Formula; Space group; Theory; Isotropic shear modulus μ (Hill approximation) [GPa]; Polycrystalline Young's modulus (Hill) [GPa]; Elastic constant C11 [GPa]; Elastic constant C12 [GPa]; Elastic constant C13 [GPa]; Elastic constant C33 [GPa]
trigonal Al3Ga3In2N8; P3m1, No. 156; PET-OMat-S (machine-learned potential); 92.63; 232.7; 288.6; 98.31; 81.86; 332.0